First-principles data

PBE+D3(BJ) gives Mo2N (R-3m) a DOS within ~0.2 eV of EF of 0.571 states/eV per atom and a Fermi velocity averaged over the Fermi surface of 4.086 10⁵ m/s.
PBE gives TiTaCSn (P3m1) a DOS within ~0.2 eV of EF of 0.787 states/eV per atom.
PBE+D3(BJ) predicts that GaVO2Se2 (P-6m2) (keeping the InVO2Se2 lattice) (remark: doubtful) has a DOS within ~0.2 eV of EF of 0.423 states/eV per atom.
TPSS predicts that W3Pd2Si4 (C2/m) has a DOS within ~0.2 eV of EF of 0.594 states/eV per atom.